Computed values

Calculations on the (110) face of L12 Zn3Mn (top layer a half-occupied layer of Zn, then MnZn) with r²SCAN yield an average surface stress (fxx + fyy)/2 (positive in tension) of 1.3 N/m.
Calculations on the (110) face of Cu4Nb5Si4 in I4/m, tetragonal (top layer Cu, then NbCuSi) with r²SCAN yield an average surface stress (fxx + fyy)/2 (positive in tension) of -0.2 N/m.
Calculations on the (001) face of ZnHgTe2 in P-4m2, tetragonal (top layer a half-occupied layer of Hg, then Te) with r2SCAN+rVV10 yield an average surface stress (fxx + fyy)/2 (positive in tension) of 0.2 N/m.
With r²SCAN, we obtain for the (0001) face of rhombohedral SnCdO3 (top layer Cd, then 3 O) an average surface stress (fxx + fyy)/2 (positive in tension) of -1.2 N/m.
Calculations on the (01-12) face of NaMnC3N3 in R-3, rhombohedral (top layer N, then NaC) with r²SCAN yield an average surface stress (fxx + fyy)/2 (positive in tension) of 0.5 N/m.
With r²SCAN, we obtain for the (001) face of Au2V in Immm, orthorhombic (top layer Au, then V) an average surface stress (fxx + fyy)/2 (positive in tension) of 2.7 N/m.
With r²SCAN, we obtain for the (001) face of Hf3N4 in C2/m, monoclinic (top layer N, then Hf) an average surface stress (fxx + fyy)/2 (positive in tension) of -0.7 N/m.
With r2SCAN+rVV10, we obtain for the (100) face of MnTe2S6 in C2/m, monoclinic (top layer S, then Te) an average surface stress (fxx + fyy)/2 (positive in tension) of 0.2 N/m.
With r²SCAN, we obtain for the (010) face of RbC2N7O6 in P-1, triclinic (top layer O, then O and N) an average surface stress (fxx + fyy)/2 (positive in tension) of 0.1 N/m.
Calculations on the (116) face of Cu2BaSb2 in I4/mmm, tetragonal (top layer CuSb2, then Ba3Cu4Sb2) with r²SCAN yield an average surface stress (fxx + fyy)/2 (positive in tension) of 0.3 N/m.
With r²SCAN, we obtain for the (321) face of BiY2O5 in P21/c, monoclinic (top layer 3 O (out of Y2O10), then YBi, Y2O7 (out of Y2O10) and YBi) an average surface stress (fxx + fyy)/2 (positive in tension) of 1.6 N/m.
With r²SCAN, we obtain for the (001) face of Fe2YbGe2 in I4/mmm, tetragonal (top layer a half-occupied layer of Yb, then Ge) an average surface stress (fxx + fyy)/2 (positive in tension) of 1.4 N/m.
With r2SCAN+rVV10, we obtain for the (100) surface of PbSe2 in Pa-3 (ending in Se over Pb) an average surface stress (fxx + fyy)/2 (positive in tension) of 0.6 N/m.
With r²SCAN, we obtain for the (110) face of Ag3PO4 in I-42m, tetragonal (top layer a half-occupied layer of Ag, then O) an average surface stress (fxx + fyy)/2 (positive in tension) of -0.2 N/m.
With r²SCAN, we obtain for the (001) face of MoAs2 in C2/m, monoclinic (top layer As, then Mo) an average surface stress (fxx + fyy)/2 (positive in tension) of 2.6 N/m.
With r²SCAN, we obtain for the (20-1) face of Ir5RhB4 in C2/m, monoclinic (top layer a half-occupied layer of Rh, then IrB) an average surface stress (fxx + fyy)/2 (positive in tension) of 3.4 N/m.
Calculations on the (001) surface of LaPdCd2 in Cmcm (ending in Cd over LaPd) with r²SCAN yield an average surface stress (fxx + fyy)/2 (positive in tension) of 0.8 N/m.
With r²SCAN, we obtain for the (10-11) face of VAg6F12 in R-3, rhombohedral (top layer AgF2, then Ag) an average surface stress (fxx + fyy)/2 (positive in tension) of -0.1 N/m.
Calculations on the (001) surface of YVO4 in Cmcm (ending in half a plane of Y over O) with r²SCAN yield an average surface stress (fxx + fyy)/2 (positive in tension) of -0.3 N/m.
With r²SCAN, we obtain for the (001) face of Ir2Y5O12 in C2/m, monoclinic (top layer a half-occupied layer of Ir, then 2 O) an average surface stress (fxx + fyy)/2 (positive in tension) of 4.6 N/m.
With r2SCAN+rVV10, we obtain for the (001) face of Rb2S5 in P212121, orthorhombic (top layer Rb, then S) an average surface stress (fxx + fyy)/2 (positive in tension) of 0.2 N/m.
Calculations on the (0001) face of BaNb2O11P2 in R-3c, rhombohedral (top layer a half-occupied layer of Ba, then O) with r²SCAN yield an average surface stress (fxx + fyy)/2 (positive in tension) of -0.2 N/m.
Calculations on the (001) face of Pt2MgCa2 in Immm, orthorhombic (top layer Ca, then MgPt2) with r²SCAN yield an average surface stress (fxx + fyy)/2 (positive in tension) of 1.4 N/m.
Calculations on the (100) face of B1 PbSe (top layer PbSe, then PbSe) with r2SCAN+rVV10 yield an average surface stress (fxx + fyy)/2 (positive in tension) of 0.1 N/m.